Calculated properties

Ag8Te3Se in P1, holes | r²SCAN with spin–orbit coupling (remark: The undoped crystal's own electrons and holes change the coefficient by 10 μV/K or more up to 10¹⁹ per cm³ at 600 K and up to 10²⁰ at 900 K, and the second set's often at heavier doping and lower temperature too. Those values, of which some even have their sign reversed, hang on the gap, and on giving electrons and holes the same relaxation time. r2SCAN usually makes a gap too narrow. HSE06 gives these bands a gap of 0.56 eV) | Seebeck coefficient at 300 K (doping 1e+18 per cm³): 555 μV/K | Seebeck coefficient at 300 K (doping 1e+19 per cm³): 367 μV/K | Seebeck coefficient at 300 K (doping 1e+20 per cm³): 177 μV/K | Seebeck coefficient at 300 K (doping 1e+21 per cm³): 35 μV/K
Ba3MgGe2O8 in No. 164 | r²SCAN (remark: has imaginary modes) | electronic permittivity: 3.45 | refractive index: 1.86 | birefringence: 0.062 | reflectance below the gap: 0.090 | electronic polarisability: 22.5 Å³ per formula unit | highest polar longitudinal frequency: 873 cm-1